Computed values

Calculations on monoclinic BBr₃Cl₂Sc₄(010) (space group C2/m, No. 12) (7.2-Å-thick slab) with TM (remark: doubtful: it includes the strain energy of another functional's geometry) yield a surface energy of 1.04 J/m^2.
With PET-OMat-S (machine-learned potential), we obtain for the (010) surface of Sc5ZrP6 (space group C2/m) (11.1 Å film) a surface energy of 1.48 J/m^2.
Calculations on tetragonal At₂Cs₂ORb₂(100) (space group I4/mmm, No. 139) (8.5-Å-thick slab) with r²SCAN+D4 yield a surface energy of 0.20 J/m^2.
Calculations on the (100) surface of Ta5Pt (space group C2/m) (9.6 Å film) with r²SCAN+SOC (remark: doubtful: it includes the strain energy of another functional's geometry) yield a surface energy of 3.60 J/m^2.
With DFT (r2SCAN), we obtain for monoclinic HgPb₅Te₆(010) (space group C2/m, No. 12) (20.3-Å-thick slab) a surface energy of 0.23 J/m^2.
Calculations on monoclinic In₃Mg₈(001) (space group C2/m, No. 12) (11.1-Å-thick slab) with DFT-PBEsol yield a surface energy of 0.77 J/m^2.
Calculations on tetragonal Rh₃Sn(100) (space group I4/mmm, No. 139) (5.9-Å-thick slab) with WC (remark: doubtful: it includes the strain energy of another functional's geometry) yield a surface energy of 2.01 J/m^2.
Calculations on the (100) surface of Ti2Co2Cu (space group P4/mbm) (6.7 Å film) with DFT (LDA) (remark: doubtful: it includes the strain energy of another functional's geometry) yield a surface energy of 2.82 J/m^2.